DFT results

| formula | space group | system | theory | remark | surface energy [J/m²] |
|---|---|---|---|---|---|
| SbP5 | P21/m | (001) surface, 16.3 Å film | rVV10 | doubtful: it includes the strain energy of another functional's geometry | 0.57 |
| tetragonal Ru₂WTa₃(101) slab | P4/mmm | film thickness 12.0 Å | GAM | doubtful: it includes the strain energy of another functional's geometry | 3.83 |
| tetragonal Al₃Co₂Nb(110) slab | P4/mmm | film thickness 8.0 Å | r2SCAN | - | 2.27 |
| trigonal Mg₂SrAs₂(112̄0) slab | P3̄m1 | film thickness 17.6 Å | vdW-DF-cx | doubtful: it includes the strain energy of another functional's geometry | 1.01 |